Q: What does DFT-r2SCAN give for Ta₂Pd₉Al [P4/mmm]?
A: The states at the Fermi level per eV per atom of its element (Ta 5d) is 1.81, the states at the Fermi level per eV per atom of its element (Pd 4d) is 0.25 and the states at the Fermi level per eV per atom of its element (Al 3p) is 0.73.

Task: estimate the r2SCAN+U result for Sr₂FeZrO₆ [Fm-3m].
Answer: states at the Fermi level per eV per atom of its element (Sr 4d) 0.002, states at the Fermi level per eV per atom of its element (Fe 3d) 0.30, states at the Fermi level per eV per atom of its element (Zr 4d) 0.041 and states at the Fermi level per eV per atom of its element (O 2p) 0.15

Task: estimate the DFT-r2SCAN result for Co2NiCuN [P4/mmm].
Answer: states at the Fermi level per eV per atom of its element (Co 3d) 0.94, states at the Fermi level per eV per atom of its element (Ni 3d) 0.70, states at the Fermi level per eV per atom of its element (Cu 3d) 0.15 and states at the Fermi level per eV per atom of its element (N 2p) 0.16

Task: estimate the DFT-r2SCAN result for NiZn₂Al [Pmmn].
Answer: states at the Fermi level per eV per atom of its element (Ni 3d) 0.39, states at the Fermi level per eV per atom of its element (Zn 3d) 0.011 and states at the Fermi level per eV per atom of its element (Al 3p) 0.36

Q: What does DFT-r2SCAN give for Sc₃Rh₂Ga₄ [C2/m]?
A: The states at the Fermi level per eV per atom of its element (Sc 3d) is 0.62, the states at the Fermi level per eV per atom of its element (Rh 4d) is 0.41, the states at the Fermi level per eV per atom of its element (Ga 4s) is 0.030 and the states at the Fermi level per eV per atom of its element (Ga 4p) is 0.36.

Task: estimate the DFT-r2SCAN result for Y₂Pd₄CuGa₃ [P-4m2].
Answer: states at the Fermi level per eV per atom of its element (Y 4d) 0.78, states at the Fermi level per eV per atom of its element (Pd 4d) 0.18, states at the Fermi level per eV per atom of its element (Cu 3d) 0.11, states at the Fermi level per eV per atom of its element (Ga 4s) 0.044 and states at the Fermi level per eV per atom of its element (Ga 4p) 0.47

Q: What does DFT-r2SCAN give for CaPt₃Al₅ [Cmcm]?
A: The states at the Fermi level per eV per atom of its element (Ca 3d) is 0.35, the states at the Fermi level per eV per atom of its element (Pt 5d) is 0.19 and the states at the Fermi level per eV per atom of its element (Al 3p) is 0.32.

Task: estimate the DFT-r2SCAN result for Ni₂IrPd [P4/mmm].
Answer: states at the Fermi level per eV per atom of its element (Ni 3d) 0.74, states at the Fermi level per eV per atom of its element (Ir 5d) 0.92 and states at the Fermi level per eV per atom of its element (Pd 4d) 0.60

Q: What does DFT-r2SCAN give for La₂YPt₂AgIn₃ [Amm2]?
A: The states at the Fermi level per eV per atom of its element (La 5d) is 0.60, the states at the Fermi level per eV per atom of its element (La 4f) is 0.075, the states at the Fermi level per eV per atom of its element (Y 4d) is 0.53, the states at the Fermi level per eV per atom of its element (Pt 5d) is 0.15, the states at the Fermi level per eV per atom of its element (Ag 4d) is 0.045 and the states at the Fermi level per eV per atom of its element (In 5s) is 0.030.

Q: What does DFT-r2SCAN give for YScZr₂P₄ [P2/m]?
A: The states at the Fermi level per eV per atom of its element (Y 4d) is 0.33, the states at the Fermi level per eV per atom of its element (Sc 3d) is 0.44, the states at the Fermi level per eV per atom of its element (Zr 4d) is 0.85 and the states at the Fermi level per eV per atom of its element (P 3p) is 0.12.

Task: estimate the DFT-r2SCAN result for MgHf₃N₄ [Pm-3m].
Answer: states at the Fermi level per eV per atom of its element (Hf 5d) 0.28 and states at the Fermi level per eV per atom of its element (N 2p) 0.062

Task: estimate the DFT-r2SCAN result for La₃Cu₂Al₄ [C2/m].
Answer: states at the Fermi level per eV per atom of its element (La 5d) 0.85, states at the Fermi level per eV per atom of its element (La 4f) 0.095, states at the Fermi level per eV per atom of its element (Cu 3d) 0.11 and states at the Fermi level per eV per atom of its element (Al 3p) 0.53